{"compound": "GaAl4As3Sb2", "space_group": "I-4m2", "method": "PBEsol", "remark": "without LO-TO splitting", "highest zone-center phonon [cm-1]": 362}
{"compound": "KSnH", "space_group": "P2₁/m, #11", "method": "PBEsol", "remark": "without LO-TO splitting", "highest zone-center phonon [cm-1]": 1461}
{"compound": "strontium tellurate", "space_group": "P2/c, #13", "method": "BEEF-vdW", "remark": "without LO-TO splitting", "highest zone-center phonon [cm-1]": 745}
{"compound": "TiTaW₂", "space_group": "Imm2, #44", "method": "vdW-DF2", "remark": "without LO-TO splitting", "highest zone-center phonon [cm-1]": 237}
{"compound": "Y3NiZn2Al3", "space_group": "P-62m", "method": "SevenNet-0 (machine-learned potential)", "remark": "without LO-TO splitting", "highest zone-center phonon [cm-1]": 290}
{"compound": "PtCu5Zn6", "space_group": "Immm", "method": "r2SCAN", "remark": "doubtful: it relaxed to a cell whose proportions differ from the given one's by over 8%; without LO-TO splitting", "highest zone-center phonon [cm-1]": 218}
{"compound": "Y₃Fe₄Ga₄", "space_group": "I-43m, #217", "method": "PBEsol", "remark": "without LO-TO splitting", "highest zone-center phonon [cm-1]": 381}
{"compound": "CaAg2ZnF8", "space_group": "C2/m", "method": "PET-MAD-S 1.6 (machine-learned potential)", "remark": "without LO-TO splitting", "highest zone-center phonon [cm-1]": 478}
{"compound": "NbNi₄", "space_group": "Imma, #74", "method": "PBEsol", "remark": "without LO-TO splitting", "highest zone-center phonon [cm-1]": 319}
{"compound": "Hf2AlB6", "space_group": "P6/mmm", "method": "PBEsol", "remark": "without LO-TO splitting", "highest zone-center phonon [cm-1]": 892}
{"compound": "Ti₃PdNi₂", "space_group": "P4/mmm, #123", "method": "PET-OMat-S (machine-learned potential)", "remark": "without LO-TO splitting", "highest zone-center phonon [cm-1]": 243}
{"compound": "W7Mo5", "space_group": "C2/m", "method": "PET-OMat-S (machine-learned potential)", "remark": "without LO-TO splitting", "highest zone-center phonon [cm-1]": 259}
{"compound": "BiMnSe₃", "space_group": "P2₁/m, #11", "method": "PBEsol", "remark": "without LO-TO splitting", "highest zone-center phonon [cm-1]": 278}
{"compound": "Y₆Sb₅Se", "space_group": "C2/m, #12", "method": "MACE-MPA-0 (machine-learned potential)", "remark": "without LO-TO splitting", "highest zone-center phonon [cm-1]": 166}
{"compound": "Pt4Cu5", "space_group": "I4/mmm", "method": "PET-OMat-S (machine-learned potential)", "remark": "without LO-TO splitting", "highest zone-center phonon [cm-1]": 219}
{"compound": "RbKCaH4", "space_group": "I4mm", "method": "PBEsol", "remark": "without LO-TO splitting", "highest zone-center phonon [cm-1]": 1222}
{"compound": "VPd₂NiGe₂", "space_group": "P-4m2, #115", "method": "MACE-MPA-0 (machine-learned potential)", "remark": "without LO-TO splitting", "highest zone-center phonon [cm-1]": 260}
{"compound": "La5As4S", "space_group": "I4/mmm", "method": "PET-OMat-S (machine-learned potential)", "remark": "without LO-TO splitting", "highest zone-center phonon [cm-1]": 209}
{"compound": "Au₄InGa₂", "space_group": "R-3m, #166", "method": "PBEsol", "remark": "without LO-TO splitting", "highest zone-center phonon [cm-1]": 185}
{"compound": "Mo₃Ru₂Ni", "space_group": "P-6m2, #187", "method": "MACE-MPA-0 (machine-learned potential)", "remark": "without LO-TO splitting", "highest zone-center phonon [cm-1]": 174}
{"compound": "SrCo₂GeN", "space_group": "Cmcm, #63", "method": "PBEsol", "remark": "without LO-TO splitting", "highest zone-center phonon [cm-1]": 876}
{"compound": "Fe₅CoPt₄", "space_group": "Pmmm, #47", "method": "EAM (force field)", "remark": "without LO-TO splitting", "highest zone-center phonon [cm-1]": 260}
{"compound": "Mg₄Au₃Ga", "space_group": "P4/mmm, #123", "method": "PET-OMat-S (machine-learned potential)", "remark": "without LO-TO splitting", "highest zone-center phonon [cm-1]": 269}
{"compound": "Sr2MgS3", "space_group": "P-3m1", "method": "PET-OMat-S (machine-learned potential)", "remark": "without LO-TO splitting", "highest zone-center phonon [cm-1]": 304}